Calculations on a surface Hf atom (bonded to 6 O and H; 3.3 Å below the adsorbate-free surface's top heavy atom) beside intact adsorbed SiHMe3 on amorphous HfO2 with 6.7 OH per nm² (coverage 0.84 per nm²) with HSE06 ΔSCF on r2SCAN+rVV10 geometries (remark: its lab check passed, but had no case like this; one small patch, and a learned potential made the glass; less sure for a transition metal in a compound) yield a binding energy offset of the hafnium 4f7/2 photoemission peak from the substrate's own peak of 0.22 eV.
Calculations on a Hf atom (in C2H7HfO3; bonded to 3 O, and to 2 O of the surface) of the adsorbed product of the step O-Hf(OMe)3* + H2O → O-Hf(OH)(OMe)2* + MeOH (earlier: Hf(OMe)4 monomer binds at O-H and loses OMe as MeOH) on low-cristobalite SiO2 (101) facet terminated by single silanols at 4.9/nm² (coverage 0.61 per nm²) with r2SCAN ΔSCF on r2SCAN+rVV10 geometries (remark: not checked against measurements; the product may have lower forms; less sure for a transition metal in a compound) yield a core-level Hf 4f7/2 binding-energy shift (relative to Hf bonded to 4 O in gaseous Hf(OMe)4) of 0.87 eV, an initial-state part of the Hf 4f7/2 shift (relative to Hf bonded to 4 O in gaseous Hf(OMe)4) of 1.47 eV and a final-state (screening) part of the Hf 4f7/2 shift (relative to Hf bonded to 4 O in gaseous Hf(OMe)4) of -0.60 eV.
Calculations on a Hf atom (bonded to 4 F, and to Ru of the surface) of intact adsorbed HfF4 on clean Ru(0001) surface (coverage 0.99 per nm²) with PBEsol ΔSCF on r2SCAN+rVV10 geometries (remark: not checked against measurements; less sure for a transition metal in a compound) yield a hafnium 4f7/2 core-electron binding energy shift (ΔCEBE) from Hf bonded to 4 F in gaseous HfF4, after addition of the work function of the surface without adsorbate of -4.11 eV.
With PBEsol ΔSCF on r2SCAN+rVV10 geometries, we obtain for a Hf atom (bonded to 4 I, and to 3 O of the surface) of intact adsorbed HfI4 on hydroxylated α-Al2O3(0001), with 15.3 bridging OH per nm² (coverage 0.73 per nm²) (remark: not checked against measurements; less sure for a transition metal in a compound) a Hf 4f7/2 binding energy shift relative to Hf bonded to 4 I in gas-phase HfI4 of -2.09 eV.